When filled β-Mn-type Mo₃Pt₂N is calculated with DFT-r2SCAN, the states at Fermi level with spin-orbit coupling is 0.26 per eV per atom. When AlNSeBr3 (P21/c) is calculated with r²SCAN+rVV10, the electrons per atom (filled shells, Br 4p) is 5.4 and the band centre from the valence band top (filled shells, Br 4p) is -1.37 eV. When LiTlInI₃ (P2₁/m) is calculated with r²SCAN+rVV10, the mean Bader basin volume (Li) is 4.1 Å³, the mean Bader basin volume (Tl) is 32.8 Å³, the mean Bader basin volume (In) is 33.7 Å³ and the mean Bader basin volume (I) is 50.5 Å³. We ran DFT-HSE06 on NaNpCl4 (Imma) and found that its calculated least direct gap is 3.74 eV. When Fe₃Pd₄Cu (P4/mmm) is calculated with DFT-r2SCAN, the permittivity at 633 nm (ε1) is -6.4 and the permittivity at 633 nm (ε2) is 24. We ran DFT-r2SCAN on Sc₃Cu₃Zn₈ (Immm) and found that its plasma frequency is 4.15 eV, its rms Fermi velocity is 4.15 ×10⁵ m/s, its resistivity times mean free path is 13.1 ×10⁻¹⁶ Ω m², its lowest plasma frequency is 3.87 eV, its highest plasma frequency is 4.63 eV and its resistivity times mean free path along best axis is 11.4 ×10⁻¹⁶ Ω m². We ran DFT-r2SCAN on V₄WRu (Cmmm) and found that its reflectance (450 nm) is 58 %, its reflectance (550 nm) is 64 %, its reflectance (633 nm) is 62 % and its reflectance (650 nm) is 61 %. When CaMnO3 (Imma) is calculated with r²SCAN+U, the energy above hull is 22 meV/atom and the density is 4.61 g/cm³.